Calculated properties

Compound; Symmetry; System; Functional; Remark; Substitutional energy [eV]
InAlAsSb; R3m; Sn substituting for Sb (next to 1 Al and 3 In), 1 in 8; DFT (r2SCAN); -; 0.78
hexagonal TiS; No. 194; Sn(Ti) center, substituted fraction x = 1/18; DFT (r2SCAN); -; 5.00
trigonal Hf3Zr3VBi2; No. 157; Ta(Zr) center, substituted fraction x = 1/9; r²SCAN+SOC; doubtful: it includes the strain energy of another functional's geometry; 1.52
YB6; Pm-3m; V substituting for Y, 1 in 8; DFT-PBEsol; -; 4.06
triclinic SnMoS2Se2; No. 1; P(S) center (site 1 of 4), substituted fraction x = 1/12; r²SCAN+rVV10; -; 0.58
tetragonal Zr2Pt2GaBi; No. 122; Tl(Ga) center, substituted fraction x = 1/4; optB88-vdW; doubtful: it includes the strain energy of another functional's geometry; 1.05
MgSiPAs; I212121; Te substituting for As, 1 in 10; hybrid DFT (HSE06); doubtful: it includes the strain energy of another functional's geometry; 1.37
monoclinic AgTeO3; No. 11; Cd(Ag) center (6-fold site), substituted fraction x = 1/8; MACE-MPA-0 (machine-learned potential); -; -1.49
MoCu2Al6; P-3m1; Fe substituting for Mo, 1 in 4; MACE-MPA-0 (machine-learned potential); -; -0.98
trigonal Hf3Ti2Se10; No. 164; I(Se) center (site 3 of 5), substituted fraction x = 1/30; PET-OMat-S+D3(BJ) (machine-learned potential); -; 0.17
cubic V6IrGa; No. 200; Ge(Ga) center, substituted fraction x = 1/4; MACE-MPA-0 (machine-learned potential); -; -0.39
monoclinic LaSbP2; No. 8; Ba(La) center, substituted fraction x = 1/9; r²SCAN+rVV10; -; 1.76
tetragonal Mg3CrPt12; No. 123; Zn(Mg) center (site 1 of 2), substituted fraction x = 1/6; PET-OMat-S (machine-learned potential); -; 1.04
Ta2Nb5; C2/m; Mo substituting for Nb (next to 9 Nb and 5 Ta), 1 in 20; DFT (r2SCAN); -; -0.22
chalcopyrite CdGeAs2; I-42d; In substituting for Cd, 1 in 10; hybrid DFT (HSE06); doubtful; 0.69
rhombohedral Co8Ge5Si3; No. 146; Pd(Co) center (site 4 of 4), substituted fraction x = 1/16; vdW-DF-cx; doubtful: it includes the strain energy of another functional's geometry; 0.29